DFT results

Q: What does PET-OMat-S (machine-learned potential) give for Pb7S4Se3 (R-3m) (14% unlike-species pairs, R-3m ordering)?
A: The total energy with respect to the R-3m configuration with 29% unlike-atom pairs is -0.386 meV atom⁻¹.